* BaCaH2I2 (space group No. 99): HSE06 calculated band gap 3.29 eV
* Li2CaPd2O4 (space group No. 12): r2SCAN calculated band gap 1.40 eV